Computed values

| compound | case | functional | remark | EA [eV] |
|---|---|---|---|---|
| WMoS4 | sheet, +2% biaxial strain in its plane | GGA-PBE | - | 4.41 |
| Hf2Te3S3 | 2D form, biaxially strained in plane by +2% | r²SCAN | doubtful | 4.50 |
| tungsten disulfide | 2D form, biaxially strained in plane by +1% | r²SCAN | - | 4.21 |
| Bi2InSb3Te9 | 2D form | HSE06@PBE | doubtful | 4.36 |
| AgBiCl4 (silver bismuth chloride) | 2D form, in the NaBiCl4 lattice | GGA-PBEsol | - | 4.67 |
| indium(III) telluride | 2D form | PBEsol+D3 | - | 4.30 |
| Al5Ga3Te4Se4 | 2D form, biaxially strained in plane by -1.6% | GGA-PBE | doubtful | 3.67 |
| VReSe4 (vanadium rhenium selenide) | 2D form, in the VReS4 lattice | r²SCAN | - | 4.04 |
| InBiSb4Se6Te3 | 2D form, biaxially strained in plane by +4.8% | r2SCAN+D4 | doubtful | 5.00 |
| Bi2Te3 | sheet | LDA | - | 4.66 |
| silver bromide | 2D form | vdW-DF | - | 4.47 |
| germanium selenide | 2D form, uniaxial ΔL/L_0 = +1% along the in-plane direction orthogonal to a shortest lattice vector | GGA-PBEsol | - | 3.47 |
| Mo2S3Se | 2D form, biaxially strained in plane by +2.4% | HSE06@PBE | doubtful | 4.42 |
| PbSnO2 (lead tin oxide) | 2D form, biaxially strained in plane by +1% | LAK | doubtful | 3.31 |
| arsenic trisulfide | 2D form, in the As2Se3 lattice | HSE06@PBE | - | 4.78 |
| HfZrS4 (hafnium zirconium sulfide) | 2D form, biaxially strained in plane by +3% | PW91 | - | 5.17 |